Simulation summary

* CaF2-type NiSi₂, (110)-oriented surface, 3.8 Å thick film: DFT-PBE electronic DOS in a window of about ±0.2 eV centered on the Fermi energy 0.311 states/eV per atom
* Hf₂ZrMoPb₂ (space group Immm), (001)-oriented surface, 22.7 Å thick film: r2SCAN+SOC electronic DOS in a window of about ±0.2 eV centered on the Fermi energy 0.447 states/eV per atom
* FeNi₂ (space group I4/mmm): AM05 electronic DOS in a window of about ±0.2 eV centered on the Fermi energy 0.876 states/eV per atom, mean magnitude of the group velocity on the Fermi surface 3.468 10⁵ m/s, spin polarization ratio near the Fermi energy -58.92 %, highest spin magnetic moment among all atomic sites 2.576 Bohr magnetons
* Co₂Sb (space group P4/nmm), (100)-oriented surface, 3.7 Å thick film: DFT (LDA) electronic DOS in a window of about ±0.2 eV centered on the Fermi energy 1.254 states/eV per atom, spin polarization ratio near the Fermi energy -65.47 %, highest spin magnetic moment among all atomic sites 1.597 Bohr magnetons